Calculated properties

At the r2SCAN+rVV10 level, the 180° ferroelectric domain wall parallel to (010) in the polar orthorhombic (Pca2_1) phase of ZrO2 (with the tetragonal pattern reversed and the polar layers shifted by half a cell, at -1% biaxial strain across the polar axis) shows a mean bond distance around Zr atoms in the domain interior of 2.151 Å, an average zirconium bond length at the domain wall of 2.152 Å and a d_mean(Zr) at the domain-wall-motion transition state of 2.225 Å.